GGA-PBEsol gives gamma-Zn3P2O8 an electron band mass of 0.43 mₑ.

LDA predicts that the tin magnesium oxide Sn5MgO6 (space group P4mm, no. 99) (+1.5% isotropic strain within the (001) plane) has an electron band mass of 0.31 mₑ.

GGA-PBEsol predicts that ordered Ta1.5Nb0.5O5 (space group Pmm2, no. 25) (+1% isotropic strain within the (001) plane) has an electron band mass of 0.56 mₑ.

rev-vdW-DF2 gives SnGe3SSe3 (space group Pm) (+3% uniaxial strain along [001], other dimensions held) an electron band mass of 0.26 mₑ.

GGA-PBE predicts that the barium hafnium titanium oxide Ba3HfTi2O9 (space group Pmm2, no. 25) has an electron band mass of 0.82 mₑ.

GLLB-SC predicts that ordered Ge1.5Si1.5N4 (space group P31c, no. 159) (+2% isotropic strain within the (0001) plane) has an electron band mass of 0.36 mₑ.

vdW-DF2 predicts that PbMg4Se5 (space group Imm2) (on the lattice of PbCd4Se5) (remark: doubtful) has an electron band mass of 0.82 mₑ.

GGA-PBEsol gives corundum-type In2O3 (+3% isotropic strain within the (0001) plane) an electron band mass of 0.12 mₑ. In experiments on unstrained In2O3 (Ia-3), the electron mass is 0.3 m_e (density-of-states).

r²SCAN predicts that the scandium lutetium aluminum oxide ScLuAl2O6 (space group P-3m1, no. 164) has an electron band mass of 2.22 mₑ.

GGA-PBEsol predicts that the lithium scandium niobium nitride Li4ScNbN4 (space group P2/m, no. 10) (at the lattice parameters of Li4YNbN4) has an electron band mass of 0.64 mₑ.

GGA-PBEsol predicts that MoCrO6 (space group Amm2) (+3.6% biaxial strain in the (001) plane) (remark: doubtful) has an electron band mass of 1.70 mₑ.

GGA-PBEsol predicts that monoclinic HfO2 (space group P21/c) has an electron band mass of 1.26 mₑ.